Calculated properties

compound, system, method, remark, spin-up resistance-area product [fΩ m²], spin-down specific resistance [fΩ m²]
Co solute at the (20-21)[1-210] STGB in hcp Ru, "taking the place of ruthenium atoms, 1.39 solute atoms per square nanometre", r²SCAN + Landauer transport, this method missed its lab check on pure metals' clean boundaries; what a magnetic solute adds depends strongly on the functional; the functionals differ on the solute's moment; may not be converged, 1.02, 0.947
(10-14) symmetric tilt grain boundary about the [1-210] axis in hcp Ti, -, PBEsol + Landauer transport, the same calculation in r2SCAN missed its lab check; its magnetic state is unsure, 4.47, 4.47
Σ13 (320) twin boundary in B20 CoSi, -, PBEsol + Landauer transport, "the same calculation in r2SCAN missed its lab check on pure metals' clean boundaries; sensitive to the cell, as the crystal has few channels; its magnetic state is unsure", 94.1, 94.1
"Co at the Σ11 STGB (boundary plane (113), tilt axis [1-10]) in fcc Rh", "taking the place of rhodium atoms, 1.19 solute atoms per square nanometre", LDA + Landauer transport, the same calculation in r2SCAN missed its lab check on pure metals' clean boundaries; what a magnetic solute adds depends strongly on the functional; may not be converged, 0.455, 0.423
8 O atoms/nm² at the interface between Os2Al3-type Ru2Al3(110) and Os2Al3-type Ru2Al3(110), "stacking from bottom to top, close-packed rows parallel", r²SCAN + Landauer transport, this method missed its lab check on sharp joins of pure metals; an idealized interface; it has moments that may be an artifact; a lower structure may exist, 14.1, 12.9
bcc Mo(110)/O (28.5 atoms/nm²)/bcc Mo(110) interface, "stacking from bottom to top, close-packed rows parallel", r²SCAN + Landauer transport, this method missed its lab check on sharp joins of pure metals; an idealized interface; a lower structure may exist, 26.9, 26.9
"grain-boundary Mn in fcc Cu (Σ13 symmetric tilt, plane (510), axis [001])", "taking the place of copper atoms, 3.07 solute atoms per square nanometre", LDA + Landauer transport, the same calculation in r2SCAN missed its lab check on pure metals' clean boundaries; what a magnetic solute adds depends strongly on the functional; may not be converged, 0.255, 0.448
Co substituting for Si at the Σ11 (113)[1-10] symmetric tilt grain boundary in fluorite CoSi2, 2.13 solute atoms per nm², PBEsol + Landauer transport, the same calculation in r2SCAN missed its lab check on pure metals' clean boundaries; what a magnetic solute adds depends strongly on the functional; the functionals differ on the solute's moment; may not be converged; its magnetic state is unsure, 3.00, 3.00
Co at the Σ7 (321)[-111] symmetric tilt grain boundary in bcc W, "substituting for W, 2.66 solute atoms per nm²", LDA + Landauer transport, the same calculation in r2SCAN missed its lab check on pure metals' clean boundaries; the functionals differ widely on the added resistance; what a magnetic solute adds depends strongly on the functional; the functionals differ on the solute's moment; may not be converged; its magnetic state is unsure, 2.57, 2.57
Mn at the symmetric Σ9 (221)[1-10] tilt GB in Ir (fcc), "taking the place of iridium atoms, 4.51 solute atoms per square nanometre", LDA + Landauer transport, the same calculation in r2SCAN missed its lab check on pure metals' clean boundaries; what a magnetic solute adds depends strongly on the functional; may not be converged, 1.22, 1.75